AgCaYZn (P4mm) | PET-OMat-S (machine-learned potential) | C44 29.38 GPa | Hill-averaged Poisson ratio 0.262 | longitudinal wave speed cL in a polycrystal 3.917 km/s | S-wave velocity of the polycrystalline material 2.223 km/s | θD from elastic constants 253.8 K
NaCaLaF6 (P3), -3% biaxial strain in the (0001) plane, other dimensions held | r2SCAN+SOC | energy relative to the unstrained structure 13.83 meV per atom | average in-plane stress (tensile positive) -5.952 GPa
Pt3Ti (I4/mmm) | DFT (r2SCAN) | lowest optical-branch frequency at the BZ center (negative for an imaginary mode) 101.4 cm^-1
GeIrTa (P-6m2), with the lattice vectors of HfIrGe | DFT (r2SCAN) | DOS within ~0.2 eV of EF 0.240 states/eV per atom | ⟨vF⟩ 4.124 10⁵ m/s | isotropically averaged Drude plasma energy 2.732 eV | Drude ħω_p (ab-plane component) 2.670 eV | ωp ∥ c 2.854 eV | direction-averaged ρλ 35.32 10⁻¹⁶ Ω m²
InIr3Mg2Ru3Sn3 (Imm2) | DFT (PBEsol) | heat of formation -0.22 eV atom⁻¹
CuAgGa4As2Te4 (C222) | PET-OMat-S (machine-learned potential) | heat of formation -0.28 eV atom⁻¹
AlCuSe4Sn (I-4), biaxially strained by +1% in the (001) plane | LAK | computed min. direct gap 1.173 eV
Al2CuNi (P4/mmm), with the lattice vectors of NiPtAl2 | SCAN | DOS within ~0.2 eV of EF 0.239 states/eV per atom | ⟨vF⟩ 9.460 10⁵ m/s | maximum site-projected spin moment 0.000 μB